{"compound": "am-InGaZnO₄", "system": "random atom, defect-free", "method": "HSE06 ΔSCF on r2SCAN geometries", "remark": "not checked against measurements; a learned potential made the glass", "In 3d XPS binding-energy shift from the element's mean in the defect-free film (16-site average) [eV]": -0.02, "In 3d BE shift vs. the defect-free film's In mean (lowest of 16 sites) [eV]": -0.38, "ΔBE(In 3d) relative to the In mean in the defect-free film (max of 16 sites) [eV]": 0.61, "1-sigma scatter of the indium 3d core-electron binding energy shift (ΔCEBE) across 16 sites [eV]": 0.31, "avg. ΔBE(In 3d) (10 sites bonded to 5 O, vs. mean In BE of the defect-free film) [eV]": -0.06, "avg. ΔBE(In 3d) (6 sites bonded to 6 O, vs. mean In BE of the defect-free film) [eV]": 0.03}
{"compound": "α-cristobalite SiO2(101) with 4.9 single silanols per nm²", "system": "band of the antisymmetric Hf-O stretch of O bonded to two Hf (mixed with the motion of the slab's own bonds; one mode per cell) at the reacting site after the step Hf-O-H* + HfCl4 → Hf-O-HfCl3* + HCl (earlier: HfCl4 binds at O-H and loses Cl as HCl, then H2O replaces the grafted group's Cl with OH, releasing HCl (three times)), 1.6 nm² cell", "method": "r2SCAN+rVV10", "remark": "the product may have lower forms", "⟨d⟩ of the stretching bonds [Å]": 1.955, "Cartesian spring constant between the bonded atoms along the internuclear axis [eV/Å²]": 17.5}